Computed values

HSE06 on r²SCAN geometries run on Mo_Sn-doped Zn2SnO4 (P4122) at 25% site fraction, 3.1×10²¹ Mo/cm³, neutral dopants arranged periodically, fixed undoped r2SCAN cell, without spin-orbit interaction (remark: not checked against measurements) finished: doping-induced valence band edge shift (aligned at the host cores) = -0.010 eV, retained spectral weight at the valence band maximum (VBM) = 94 %, Mo contribution to the valence band maximum = 0.5 %, minority-minus-majority spin splitting of the valence band maximum (VBM) = 0.034 eV, ΔEC on doping (host-core aligned) = 0.298 eV, unfolded spectral weight of the conduction band minimum = 89 %
rev-vdW-DF2 run on elementary step Ir(CH2CHCH2)(CO)3* → Ir(CH2CCH2)(CO)3* + H* on CH2CHCH2-covered Ir(211) with 2.2 preadsorbed CH2CHCH2 per nm², A = 1.82 nm² (remark: this method missed its lab check on clean surfaces' barriers; it may split as it lands) finished: ETS − EIS, with the adsorbed reactant as initial state = 0.30 eV